Computed values

compound, space group, case, theory, remark, result
amorphous In-Ga-Zn-O (In:Ga:Zn = 2:1:3), -, "O atom (bonded to 2 In and 2 Zn at 2.03 to 2.20 Å), pristine, quenched model 6", HSE06 on r²SCAN geometries, such values missed their lab check; a learned potential made the glass, ¹⁷O quadrupole coupling constant (C_Q) 3.15 MHz
a bilayer of PtSSe (Se-Pt-S from the bottom) on PtS2 midway between AbC AbC and AbC BcA stacking, -, "sites lettered from the bottom, anions in capitals, strained to a common lattice", optB86b-vdW, not checked against measurements; sensitive to the choice of valence shells, relative energy with respect to AbC AbC stacking 38.72 meV per unit cell; interlayer spacing d (between the facing atomic planes) 3.066 Å
amorphous Ga-Zn mixed oxide with a molar Ga-to-Zn ratio of 1:5, -, "Zn atom (bonded to 5 O at 1.98 to 2.31 Å), pristine, quenched model 5", HSE06 on r²SCAN geometries, such values missed their lab check; a learned potential made the glass, QCC C_Q for Zn-67 -13.3 MHz
m-ZrO2, -, "O_i, total spin moment of 0 μB in the 0 charge state and 1 μB in the -1 charge state", HISS, a lower electronic state was found; one charge is never the lowest (negative U); such values missed their lab check, energy released on relaxing charge state 0 from the equilibrium geometry of charge state -1 to its own 3.47 eV
amorphous InGaZnO4 (cooled at 3 K/ps), -, "Zn atom (bonded to 5 O; 3.53 Å from the defect) at an O vacancy holding one H (charge +1; as H on metal; the missing O was bonded to 2 In and 2 Zn; nearest metals Zn at 1.9 Å, In at 2.0 Å, Zn at 2.3 Å, In at 2.4 Å and Ga at 3.4 Å)", LAK on r²SCAN geometries, such values missed their lab check; a learned potential made the glass, QCC C_Q for Zn-67 18.1 MHz
cubic diamond (C), -, "O_C-N_C complex, 0 charge state, S = 1/2, symmetry close to Cs", HSE06, -, integrated spin density summed over all C sites 0.89 electrons; integrated spin density summed over all N sites 0.01 electrons; integrated spin density summed over all O sites 0.10 electrons
"amino-functionalized (001) facet of monoclinic-phase HfO2, carrying 3.8 NH2 bridges and 3.8 OH bridges per nm²", -, "surface N atom (bonded to 2 H, and to C of the adsorbate; 2.0 Å above the adsorbate-free surface's top heavy atom) beside reacted CO2 (turned into CH2NO2 (with NH2 from the slab, on Hf)), adsorbed at an areal density of 0.95/nm²", HSE06 ΔSCF on r²SCAN+rVV10 geometries, "its lab check passed, but had no case like this; the surface is metastable, as it has a lower form; other products may be lower", "N 1s BE (vs. E_vac of the adsorbate-free surface, one-point calibration to experiment) 405.14 eV"
amorphous Ga-Zn mixed oxide with a molar Ga-to-Zn ratio of 2:1, -, "O atom (bonded to 2 Ga and 1 Zn; 3.19 Å from the defect) at an O vacancy holding one H (charge +1; as H on metal; the missing O was bonded to 2 Ga and 1 Zn; nearest metals Ga at 1.9 Å, Zn at 2.0 Å, Ga at 2.5 Å, Ga at 2.5 Å and Zn at 3.5 Å)", r²SCAN, "not checked against measurements; a learned potential made the glass; includes a lasting rearrangement of the glass; without the cell's charged background, about 0.2 eV higher per unit of positive charge; with the core hole its sign may differ", "O 1s binding energy shift without final-state effects, relative to the O average in the defect-free film 0.12 eV; initial-state chemical shift of the O 1s XPS binding energy from the same atom's defect-free value 0.36 eV"
regular O atom near the interface of Al2O3 on As-terminated In0.5Ga0.5As(001), -, "1.5 Å into the amorphous Al2O3 from interface 1, the upper As-terminated (001) face of In0.5Ga0.5As against Al2O3, total charge +1, reaction: H in a bond of the channel → H on the interface's O", HSE06 + transition-state theory with a kT/h prefactor, "one path at one site in one model; an end point may not be fully relaxed; more than one step, with one saddle converged; not checked against measurements", "log10 of the reverse-reaction rate per second with zero-point vibrational energy correction, 125 °C 2.8; log10 of the reverse-reaction rate per second with zero-point vibrational energy correction, 400 °C 7.2"
"first transition state in the aqueous cleavage of the Ge-Si bond of Ge(OH)2-Si on an edge of a ten-atom cage cut from silicon and capped with H, as on a (100) face, with Si elsewhere (a cluster model of SiGe) by HF2⁻", -, "3 further explicit waters, etchant at 1 mol/L, associative path; at this point: Ge-F forms", B3LYP-D4/C-PCM, -, Ge(central)–Si(leaving) bond length 2.394 Å; abs(ν_imag) 60 1/cm; incipient Ge–F bond length 2.686 Å; angle between the incoming and leaving groups at the reaction center 82 degrees
CH3CH2CH2(ads) → CH3CHCH2(ads) + H(ads) on tetragonal MoSi2(110) (Mo/Si termination), -, -, rev-vdW-DF2, not checked against measurements, "surface reaction energy ΔE, each adsorbate in its own cell -0.05 eV"
Si2CN4, Aea2, Ba_Si, r²SCAN, this charge state isn't settled, Bader charge of the Ba atom in charge state +2 1.63 e; Bader charge of the Ba atom in charge state +1 1.61 e
ordered Hf0.5Zr0.5O2, Pc, "Y_Zr-C_O complex, polar orthorhombic phase, Hf and Zr in alternate (001) planes, charge 0, spin 1/2, on the O site with 2 Hf and 1 Zr at a mean 2.11 Å, about C1 symmetry, nucleus: O with 1 Zr at 2.00 Å, 1 Hf at 2.05 Å and 1 Y at 2.28 Å, 2.81 Å from the atom with the most spin", DD-PBE0 on HSE06 geometries, this charge is never the stable one, ¹⁷O isotropic hyperfine coupling constant -6.39 MHz; A_dip(¹⁷O) (A∥ = A_iso + 2A_dip) -2.53 MHz; ¹⁷O quadrupole coupling constant -1.16 MHz; atomic spin population (Voronoi partitioning) 0.019 electrons
wurtzite AlN, P63mc, "Mg_Al-Mg_Al complex, charge +1, spin 3/2, about C1 symmetry, nucleus: Mg with 4 N at 1.97 to 2.13 Å, part of the defect, 2.05 Å from the atom with the most spin", r²SCAN on HSE06 geometries, the isotropic part lacks core polarization, isotropic part of the ²⁵Mg hyperfine tensor 4.18 MHz; axial component b of the ²⁵Mg hyperfine tensor (A_∥ = A_iso + 2b) -0.66 MHz
H2 on Al/Co-terminated CoAl(110) with 6.6 preadsorbed H atoms/nm², -, in-plane cell area 0.91 nm², RPBE//rev-vdW-DF2, "the same calculation in rev-vdW-DF2 missed its lab check on clean surfaces; a stray imaginary mode, so a lower structure may lie near; an adsorbed state may be short-lived; only a state on top of the layer, and a chemisorbed one may have been missed", binding energy to the surface (negative if bound) 0.01 eV
Ti at the Cu(111)/Mo(110) coincidence interface, -, "A = 1.11 nm² per solute, coincidence lattice of 10:8 surface meshes, azimuthal rotation 5.3°, Mo strained by 0.3% and -1.7%", RPBE, "the same calculation in r2SCAN missed its lab check; an idealized interface, with no sites tried inside the Mo; the conductor would break within itself first", "change in ideal work of separation per segregant atom, Rice-Wang thermodynamic model, segregant on the Mo fracture surface (negative if embrittling) 0.72 eV"